Calculated properties

amorphous Si3N4 surface with 4.3 F/nm² and 4.3 NH/nm², etch step (*N)2SiF2 + HF(g) → (*N)SiF3 + *NH (HF breaking the Si-N back bond; once the site has reacted with 1 HF), at the Si that starts bonded to F at 1.58, F at 1.58, N at 1.72 and N at 1.74 Å, whose 1.72 Å bond breaks, 1.16 nm² cell; HSE06-D3(BJ)//r²SCAN+rVV10 (remark: not checked against measurements; its edge-sharing tetrahedra may be unusually reactive; one patch of a glass that a learned potential made; one site of one small amorphous model; the surface is metastable, as it has a lower form); reaction energy (from the separated reactants to the product): -0.93 eV
AlF* + H* → Al* + HF* on Al/Ni-terminated NiAl(110); rev-vdW-DF2 (remark: this method puts whole depositions too far uphill); reaction energy (each species adsorbed separately): 2.37 eV
methylated a-SiO2 (SiOCH model) with 2.8 Si-CH3 and 1.4 OH per nm², reaction O-H* + TiI4 → O-TiI3* + HI, 1.45 nm² cell; ωB97M-V//r²SCAN+rVV10 (remark: not checked against measurements; one patch of a glass that a learned potential made; the slab may have a lower form); reaction energy (from the separated reactants to the adsorbed products): -0.93 eV; reaction energy (from the separated reactants to the separated products): -0.68 eV; desorption energy of the gaseous product: 0.26 eV
the reaction Ru(CH3NC(CH3)NCH2)* → Ru* + CH3NC(CH3)NCH2* on Ru(10-15); optB88-vdW//rev-vdW-DF2 (remark: this method puts whole depositions too far uphill); reaction energy (each species adsorbed separately): -0.03 eV
bare molybdenum(110), reaction MoO2Cl2 → MoO2Cl* + Cl* at a full inhibitor layer of bis(dimethylamino)dimethylsilane (bound by SiMe2(NMe2)2 → SiC6H17N2* + ½ H2; 2.0 per nm²), 1.54 nm² cell; r²SCAN+rVV10 (remark: not checked against measurements; the inhibitors move aside, over an unknown barrier); reaction energy (from the separated reactants to the adsorbed products): -4.90 eV
surface reaction CH3C(CH3)N(ads) + O(ads) → CH3C(CH2)N(ads) + OH(ads) on Co(0001); rev-vdW-DF2 (remark: not checked against measurements); reaction energy (each species adsorbed separately): 0.24 eV
dissociation of adsorbed RhF into adsorbed Rh and F on Rh(111); r²SCAN+rVV10//rev-vdW-DF2 (remark: this method puts whole depositions too far uphill; the slab's lower magnetic state isn't used); reaction energy (each species adsorbed separately): 0.53 eV
decomposition of chemisorbed or physisorbed CH4 to surface-bound CH3 and H on Hf/N-terminated HfN(100); RPBE//rev-vdW-DF2 (remark: not checked against measurements; the program warned about an electronic state); reaction energy (each species adsorbed separately): -0.30 eV
Si(110):H with one Si–H bond per top-layer atom, reaction Si-H* + SiH4 → Si-SiH3* + H2, 1.25 nm² cell; rev-vdW-DF2//r²SCAN+rVV10 (remark: not checked against measurements); reaction energy (from the separated reactants to the adsorbed products): -0.16 eV; reaction energy (from the separated reactants to the separated products): -0.11 eV; desorption energy of the gaseous product: 0.05 eV
the reaction CHNH2* → CHNH* + H* on Si-terminated NbSi2(10-12); rev-vdW-DF2 (remark: not checked against measurements; the surface itself rearranges); reaction energy (each species adsorbed separately): -0.37 eV
reaction Ti(NH3)CpCl3* → Ti(HCl)(NH2)CpCl2* on N/Ti-terminated TiN(100); rev-vdW-DF2 (remark: this method puts whole depositions too far uphill); reaction energy (each species adsorbed separately): 1.16 eV
reaction Ti(N(CH3)2)4* → Ti(CH3NCH2)(N(CH3)2)3* + H* on Si-terminated C49-TiSi2(021) (axes a < c < b); RPBE//rev-vdW-DF2 (remark: this method puts whole depositions too far uphill); reaction energy (each species adsorbed separately): -0.40 eV
hydroxylated α-Al2O3 substrate, (0001) face, bridging OH site density 15.3 nm⁻², reaction O-H* + O-ZrCl3* → (O)2ZrCl2* + HCl (later ligand exchange; following O-H* + ZrCl4 → O-ZrCl3* + HCl; the grafted Zr is bonded to one O and two OH of the surface), 1.37 nm² cell; RPBE//r²SCAN+rVV10 (remark: not checked against measurements); reaction energy (to the separated products, at the best site found): 1.12 eV
the reaction SiH3N(CH3)2* → N(CH3)2* + SiH3* on Si-terminated MnP-type RhSi(011) (axes b < a < c); rev-vdW-DF2 (remark: not checked against measurements); reaction energy (each species adsorbed separately): -0.21 eV
conversion of star-type C4* to CCC* by loss of C* on the (111) face of Ir, star-C4: three bare carbon atoms around a fourth; optB88-vdW//rev-vdW-DF2 (remark: not checked against measurements); reaction energy (each species adsorbed separately): -0.31 eV
H-terminated Si0.5Ge0.5(100)-(2×1) (one H per dimer atom), reaction Ge-H* + SiHCl3 → Ge-Cl* + SiH2Cl2, 1.22 nm² cell; ωB97M-V//r²SCAN+rVV10 (remark: not checked against measurements; one random arrangement of the alloy); reaction energy (from the separated reactants to the adsorbed products): -0.11 eV; reaction energy (from the separated reactants to the separated products): 0.18 eV; desorption energy of the gaseous product: 0.29 eV